Crystal & Symmetry & System & Theory & Remark & Result \\
\hline
Ta & #229 & isolated [100] wire in vacuum, 2.04 nm in diameter,, 60 atoms/cell, 300 K, I ∥ wire axis & r2SCAN & not checked against measurements & ballistic conductance (Fermi level shifted by -0.2 eV) 55.7 G₀; ballistic conductance (Fermi level shifted by -0.1 eV) 54.0 G₀; ballistic conductance (Fermi level shifted by +0.1 eV) 50.9 G₀; ballistic conductance (Fermi level shifted by +0.2 eV) 51.5 G₀ \\
dissociation of adsorbed SiH3Cl into SiH3* and Cl* on Si-terminated NbSi2(10-12) bearing 7.8 CH3O per nm² & - & in-plane cell area 1.53 nm² & optB88-vdW//rev-vdW-DF2 & the same calculation in rev-vdW-DF2 missed its lab check on clean surfaces' barriers; the saddle has no imaginary mode on a rigid slab; the surface itself rearranges; the layer rearranges into a higher form than its reference, and a lower one may exist; the barrier may be too low, as DFT didn't follow the whole path & energy of the transition state relative to the gas-phase reactant 1.67 eV \\
near-interface La_Al in an a-Al2O3/a-InGa3Zn2O8 stack & - & at a depth of 0.4 Å in amorphous InGa3Zn2O8 from interface 1, 5-fold coordinated by O & TASK & one site in one model; shallow levels aren't counted; includes a wider rearrangement of the stack & stable charge with the Fermi level at the VBM of amorphous InGa3Zn2O8 2 e; stable charge with the Fermi level at the CBM of amorphous InGa3Zn2O8 0.00 e \\
α-Al2O3 & - & N interstitial, q = +3, defect density 1×10²⁰ cm⁻³, without phonon-carrier scattering, orientational average & PBEsol (partly with r2SCAN force constants) + T-matrix and Boltzmann transport & the same calculation in r2SCAN missed its lab check on dopants that give free carriers; the defect's scattering is probably a little low & lattice thermal conductivity at 300 K (free paths limited by boundaries to 20 nm) 9.53 W/(m K); lattice thermal conductivity at 300 K (free paths limited by boundaries to 100 nm) 14.7 W/(m K); lattice thermal conductivity at 300 K (free paths limited by boundaries to 1000 nm) 21.8 W/(m K) \\
a-In-Zn-O (cation ratio In:Zn = 2:1) & - & O atom (bonded to 3 In and 1 Zn; 3.23 Å from the defect) at an O vacancy (charge +2; the missing O was bonded to 3 In; nearest metals In at 1.9 Å, In at 2.2 Å, In at 2.5 Å, In at 3.0 Å and In at 3.2 Å) & r2SCAN & such values missed their lab check; a learned potential made the glass & quadrupole coupling C_Q of ¹⁷O -3.76 MHz; field-gradient asymmetry η 0.78 \\
surface obtained by adsorbing 6.0 HCl per nm² on bare a-InGaZnO4 & - & surface area of 1.16 nm² per cell & r2SCAN+rVV10 & a rebuilt layer, which a real surface needn't reach; from a provisional projection; one patch of a glass that a learned potential made & mean Cl-Ga ICOHP (added Cl bonded to 1 Ga) -6.81 eV; mean Cl-Ga bond order ICOBI (added Cl bonded to 1 Ga) 0.85 \\
α-cristobalite SiO2(101) with 4.9 single silanols per nm² & - & reaction O-Al(iBu)2* + NH3 → O-Al(iBu)(NH2)* + isobutane (co-reactant's ligand exchange; following O-H* + Al(iBu)3 → O-Al(iBu)2* + isobutane; the grafted Al is bonded to one O and one OH of the surface), 1.63 nm² cell & HSE06-D3(BJ)//r2SCAN+rVV10 & - & lowest unoccupied level of the slab (after the step, with any gaseous product gone, relative to vacuum) -1.19 eV \\
InAs & #216 & relaxed [100] tensile loading at a fixed hydrostatic pressure of −2 GPa, stress and strain measured from equilibrium at that pressure & PBEsol & - & true tensile stress (at 1% tensile strain) 0.48 GPa; true tensile stress (at 2.5% tensile strain) 1.21 GPa; true tensile stress (at 5% tensile strain) 2.53 GPa; true tensile stress (at 7.5% tensile strain) 3.89 GPa; true tensile stress (at 10% tensile strain) 5.25 GPa; true tensile stress (at 12.5% tensile strain) 6.60 GPa \\
adlayer of CHC on aluminum-terminated ZrAl3(110) with the D0₂₃ structure & - & in-plane cell area 1.47 nm² & optB88-vdW//rev-vdW-DF2 & not checked against measurements; the surface itself rearranges; may be far too high, as forms that rebuild the surface were set aside & mean formation energy per adsorbate (12.2 per nm², against CH4(g) and H2(g)) 3.54 eV \\
AlN & - & Sc–vacancy complex (Sc_Al–V_Al), -1 charge state, spin-1, near-Cs symmetry & PBEsol on HSE06 geometries & - & net spin on all the Al atoms 0.04 electrons; net spin on all the N atoms 1.94 electrons; net spin on all the Sc atoms 0.01 electrons \\
GaN with SiO2 films on its polar faces & - & N atom (bonded to 4 Ga at 1.89 to 2.01 Å; 2.8 Å from the defect's centre; 1.4 Å into the GaN from the interface at the Ga face (0001) of GaN) at an O vacancy with added F (charge 0; spin moment 1 μB; 1.0 Å into the amorphous SiO2 from the interface at the Ga face (0001) of GaN) in a stack & PBEsol ΔSCF on HSE06 geometries & atoms' shifts narrowly missed their lab check; one small model of the interface & initial-state part of the N 1s shift (relative to the mean line inside the GaN without the defect) -0.20 eV; final-state (screening) part of the N 1s shift (relative to the mean line inside the GaN without the defect) 0.00 eV \\
Y/Mo co-substituted Pca2₁ HfO2 (Y on 12.5% of cation sites, Mo on 6.25% of cation sites) & - & σ = 0, Hf26Y4Mo2O64 SQS (one configuration), monodomain, direction 1 = longest axis, direction 3 = +P defined from the fluorite structure & LDA & not checked against measurements & elastic constant C44 87 GPa; elastic constant C55 83 GPa; elastic constant C66 120 GPa \\
4H-SiC & - & Mg–F complex (Mg_Si–F_i), lowest-energy configuration for each charge state & HSE06 & not checked against measurements & transition level above the valence band top at a hydrostatic volume change of -1.5% (0/-1) 1.172 eV; transition level above the valence band top at a hydrostatic volume change of +1.5% (0/-1) 1.142 eV; transition level above the valence band top at +2% biaxial strain in the (001) plane (0/-1) 1.074 eV; transition level above the valence band top at -1% strain under uniaxial stress along [100] in the most favourable orientation (0/-1) 1.102 eV; transition level above the valence band top at +1% strain under uniaxial stress along [100] in the most favourable orientation (0/-1) 1.140 eV \\
the aqueous cleavage of the Al-N bond of AlCl2(H2O)-NH2 (a cluster model of AlN) by HCl & - & 3 further explicit waters, etchant at 1 mol/L, its parts already together, a path on which the metal first binds the new group & ωB97M-V/SMD//B3LYP-D4 & this method missed its lab check; the metal has fewer neighbors than in many solids, so may react far more easily than its film; the metal may hold too few waters; ωB97M-V's barriers on metals are below measured ones & gas-phase electronic part of the Gibbs energy barrier at 25 °C 120.8 kJ/mol; continuum solvation part of the Gibbs energy barrier at 25 °C -30.0 kJ/mol; zero-point part of the Gibbs energy barrier at 25 °C -6.5 kJ/mol; thermal enthalpy part of the Gibbs energy barrier at 25 °C 1.6 kJ/mol; entropic (-TΔS) part of the Gibbs energy barrier at 25 °C -2.1 kJ/mol \\
monoclinic HfO2 & #14 & La–S complex (La_Hf–S_O), charge 0, spin 1/2, on the O site with 3 Hf at a mean 2.08 Å, about C1 symmetry, nucleus: O with 3 Hf at 2.06 to 2.24 Å and 1 S at 2.32 Å, 2.32 Å from the atom with the most spin & PBEsol on HSE06 geometries & this charge is never the stable one & isotropic ¹⁷O hyperfine coupling a -39.4 MHz; axial ¹⁷O hyperfine coupling b (A∥ = a + 2b) -43.6 MHz; quadrupole coupling eQVzz/h of ¹⁷O -3.04 MHz; net spin on the atom (in its Voronoi cell) 0.273 electrons \\
Ru2Al3 & #139 & Mn diffusing by the vacancy mechanism, Ru-site species + V_Ru pair, chemical-potential range cut off by elemental precipitation or spontaneous vacancies, stability against other compounds not imposed & optB86b-vdW on r2SCAN geometries & the same calculation in r2SCAN missed its lab check; an upper bound; diffusion in real samples may be far faster & activation energy of diffusion with equilibrium vacancies (Ru-rich) 5.44 eV; activation energy of diffusion with equilibrium vacancies (Al-rich) 3.77 eV \\
B-Nb2O5 & C2/c & Co on Nb's site & DD-RSH-CAM & less sure for a partly filled d or f shell; an unsure finite-size correction; the carriers may be the host's own; a charge may not be stable; this method missed its lab check & transition level above valence band (+6/+5) 0.54 eV; transition level below conduction band (+6/+5) 4.27 eV \\
a-SiO2 with OH:Si = 1:6 (Si36O75H6 cell) & - & reaction Si-OH + H2S → Si-SH + H2O of one molecule with one Si-OH bond, attack at Si in 4-fold O coordination, leaving O attached to 1 H and 1 Si with a bond angle of 125°, at one 1.61 Å bond selected for a low-energy TS & r2SCAN+rVV10 & this method missed its lab check on reaction energies; the glass is a bond-switching model & reaction energy (from the free gas and the empty glass, with the by-product removed to the gas, negative if favourable) 0.84 eV \\
bare Si0.5Ge0.5(100), with buckled dimers (p(2×2)) & - & surface Ge atom (bonded to Si and 2 Ge, and to O of the adsorbate; 3.3 Å below the adsorbate-free surface's top heavy atom) beside reacted O2 (split into O (on Si) and O (on Ge and Si)), coverage 0.82 per nm² & PBEsol ΔSCF on r2SCAN+rVV10 geometries & one random arrangement of the alloy; a 3p hole stands in for the 3d one; other products may be lower & core-level Ge 3d5/2 binding energy (from the vacuum level of the adsorbate-free surface, calibrated to one measured line) 34.48 eV; core-level Ge 3d5/2 binding-energy shift (relative to the substrate's own line) 0.56 eV \\
diamond cubic Si & Fd-3m & Au on Si's site next to Sn on Si's site, in its lowest form at each charge & HSE06 & the spin is unsure & relaxation volume (charge -1, Fermi level at the valence band top) 13.5 Å³; relaxation volume (charge -1, Fermi level at the conduction band bottom) 16.3 Å³; slope of the formation energy with tensile biaxial strain in the (001) plane (charge -1, Fermi level at the valence band top, minimum over orientations) -160 meV/%; slope of the formation energy with tensile biaxial strain in the (001) plane (charge -1, Fermi level at the valence band top, maximum over orientations) -75 meV/%; slope of the formation energy with tensile strain under uniaxial stress along [110] (charge -1, Fermi level at the valence band top, minimum over orientations) -112 meV/%; slope of the formation energy with tensile strain under uniaxial stress along [110] (charge -1, Fermi level at the valence band top, maximum over orientations) 30 meV/% \\
an In vacancy near the interface of pseudomorphic In0.5Ga0.5As on InP(001) & - & 2.2 Å into the In0.5Ga0.5As from interface 1, at a site bonded to 4 As & r2SCAN & one site in one model; shallow levels aren't counted; the defect moves or rebonds away from this site & stable charge across the gap of In0.5Ga0.5As 1 e \\
pristine (10-10) face of GaN & - & ordered monolayer of the thiol C11H25NS (R-SH → RS* + H*, R = 11-aminoundecyl, H* on a surface anion), coverage 3.04 molecules nm⁻², 1 per surface cell & rev-vdW-DF2 & - & number of gauche bonds in the tails 0 per cell; mean number of bonds to the surface 1 per molecule; bond length from the molecule's S to the surface's Ga 2.25 Å \\
bare NiAl(110) & - & etch step CHF3(g) → CHF (on 1 Ni) + 2 F (each on 1 Al) (CHF3 breaking its C-F bond), 0.92 nm² cell & RPBE//r2SCAN+rVV10 & not checked against measurements; its electronic state is in doubt & activation barrier (from the adsorbed state) 1.23 eV; transition-state energy (relative to the separated reactants) 1.30 eV; reverse barrier 1.90 eV; overall barrier (largest rise from any state to a later one) 1.30 eV \\
SiH3N(CH3)2(a) → SiH2N(CH3)2(a) + H(a) on Si-terminated t-WSi2(112) predosed to a coverage of 14.5 F atoms/nm² & - & in-plane cell area 1.24 nm² & RPBE//rev-vdW-DF2 & the layer has a lower arrangement that the search missed; the surface itself rearranges; the layer rearranges into a higher form than its reference, and a lower one may exist; may include a further rebuilding of the surface; it binds differently on the clean surface & energy of the transition state less that on the clean surface, both relative to the gas 2.01 eV \\
clean m-ZrO2(-111) & - & C atom (in C4H9S; bonded to 2 H and 2 C; 2.7 Å above the adsorbate-free surface's top heavy atom) of reacted BuSH (split into C4H9S (on Zr) and H (on O)), θ = 0.75 nm⁻² & r2SCAN on r2SCAN+rVV10 geometries & other products may be lower & Bader charge of C (ground state) 0.08 e; Bader charge of C (with the core hole, counting its charge) -1.07 e; adsorbate's gain of Bader electrons with the core hole (which overstates the charge transfer) 0.13 \\
Al(CH3)3 on the Al/Sc-terminated (111) surface of Al3Sc at an initial Br coverage of 7.7 atoms nm⁻² & - & in-plane cell area 1.16 nm² & rev-vdW-DF2 & - & Al-C bond length within the adsorbate 1.97 Å \\
AlAs & - & Be–vacancy complex (Be_Al–V_As), lowest-energy configuration for each charge state & DD-r2SCAN & not checked against measurements & lowest principal value of the elastic dipole (positive if it expands the crystal) (charge 0) -13.6 eV; middle principal value of the elastic dipole (positive if it expands the crystal) (charge 0) -13.6 eV; highest principal value of the elastic dipole (positive if it expands the crystal) (charge 0) -3.7 eV \\
free-standing porous graphene (ten atoms of two edge-sharing hexagons removed, all 8 rim atoms singly H-terminated) with one H2 molecule on it & - & - & transition-state theory on HSE06-D3(BJ) on r2SCAN+rVV10 geometries & not checked against measurements; rough, by a factor of ten or more; no tunnelling & log10 of the rate of crossing the barrier through the sheet in s⁻¹ (per opening, from the gas at 1 bar, 25 °C) 5.6; log10 of the rate of crossing the barrier through the sheet in s⁻¹ (per opening, from the gas at 1 bar, 400 °C) 6.9 \\
monoclinic (P21/c) HfO2 with Mg on 6.25% of the cation sites and compensating vacancies on 3.12% of the O sites & - & clamped to the polar phase's (111) plane at 0% biaxial strain, in its own lowest orientation, one quasi-random Hf30Mg2O62 cell & r2SCAN+rVV10 & the monoclinic phase is strongly distorted & mean bond length of Mg 2.100 Å \\
rutile GeO2 & - & Rh substituting for Ge, charge 0, spin 1/2, about D2h symmetry, nucleus: Ge with 6 O at 1.86 to 1.92 Å, 2.9 Å from the atom with the most spin, mean of 2 alike & PBEsol on HSE06 geometries & - & quadrupole coupling eQVzz/h of ⁷³Ge -19.8 MHz; net spin on the atom (in its Voronoi cell) -0.001 electrons \\
TiN(111) terminated by a full NH layer at the next N lattice sites & - & reaction N-H* + SiH2(NEt2)2 → N-SiH2(NEt2)* + HNEt2 (first ligand exchange), A = 0.93 nm² per surface cell & rev-vdW-DF2//r2SCAN+rVV10 & r2SCAN+rVV10 missed its lab check on barriers; a higher saddle may lie on the way; crowded by its periodic images & activation barrier (from the adsorbed state) 0.97 eV; transition-state energy (relative to the separated reactants) 0.23 eV \\
bare Ru(0001) & - & one impact of a neutral 5 eV Cl atom, incident along the normal, on a line that passes 0.77 Å from Ru at the top and 1.30 Å from Ru 2.0 Å below the top, slab at 0 K, depths below the host's highest atom, negative above it & r2SCAN molecular dynamics & one trajectory, not a mean & distance from the projectile to its nearest atom (at 61 fs) 2.35 Å; distance from the projectile to its nearest atom (at 73.5 fs) 2.69 Å; distance from the projectile to its nearest atom (at 131.1 fs) 3.09 Å; distance from the projectile to its nearest atom (at 190.3 fs) 2.69 Å; distance from the projectile to its nearest atom (at 238.2 fs) 2.16 Å; distance from the projectile to its nearest atom (at 369 fs) 2.10 Å \\